DFT results

Crystal, System, Method, Remark, Result
wurtzite AlN, "C_N–Ga_Al, in its lowest form at each charge", DD-r2SCAN, its two charges lie on unlike sites or axes; not checked against measurements, "E(-/0) - E_VBM 2.22 eV; dε(0/-1)/dP, referenced to the VBM 4 meV/GPa; pressure coefficient of EC − ε(0/-1) 40 meV/GPa"
short-circuited Ag(111)/HfO₂(111)/Ag(111) capacitor with the film in the ferroelectric Pca2_1 phase, "6 cation planes thick, fcc Ag strained to fit the film, abrupt single-domain model, polarization counted from cubic fluorite", PBEsol on r2SCAN+rVV10 geometries, not checked against measurements; the electrode is strained by up to 7.0%; an electrode reconstructed, internal electric field along the film normal (positive along the polarization) -4.0 MV/cm